First-principles data

Within PBEsol on HSE06 geometries, a complex of a fluorine dopant on an oxygen site and a lanthanum dopant on a zirconium site (F_O–La_Zr) in hafnium zirconate [Pc, monoclinic] (polar orthorhombic phase, Hf and Zr in alternate (001) planes, charge +1, spin 1/2, on the O site with 2 Hf and 1 Zr at a mean 2.11 Å, about C1 symmetry, nucleus: Hf with 7 O at 2.01 to 2.33 Å, 2.09 Å from the atom with the most spin) (remark: a lower, rearranged state exists) is found to have a Voronoi spin population of the atom of -0.007 electrons. Within r2SCAN on HSE06 geometries, a complex of a calcium dopant on a hafnium site and a tungsten dopant on a hafnium site (Ca_Hf–W_Hf) in m-hafnium(IV) oxide (charge -1, spin 1/2, about C1 symmetry, nucleus: Hf with 7 O at 2.04 to 2.23 Å, 3.41 Å from the atom with the most spin) is found to have a Voronoi spin population of the atom of 0.007 electrons. P on Si's site next to a vacancy of Si in 3C-SiC [F-43m] (3C polytype, charge -1, spin 1, about Cs symmetry, nucleus: Si with 4 C at 1.82 to 1.92 Å, 1.82 Å from the atom with the most spin, mean of 2 alike) was studied in r2SCAN on HSE06 geometries, where its Voronoi spin population of the atom equals 0.007 electrons. Copper in an interstitial position (Cu_i) in diamond cubic elemental silicon [Fd-3m, cubic] (charge 0, spin 1/2, about Td symmetry, nucleus: Si with 4 Si at 2.36 to 2.39 Å and 1 Cu at 2.42 Å, 2.42 Å from the atom with the most spin, mean of 4 alike) was studied in PBEsol on HSE06 geometries (remark: probably depends on the cell's size), where its Voronoi spin population of the atom equals 0.017 electrons.